First-principles data

Hf2TiS6, nanosheet
functional: r²SCAN
E_vac − E_VBM: 6.55 eV

Ba2CaAl2As4 (P-1)
functional: HSE06
computed maximum bandgap in the neighbourhood of the Fermi energy: 0.871 eV
computed HOMO-LUMO energy gap ΔEHL: 0.871 eV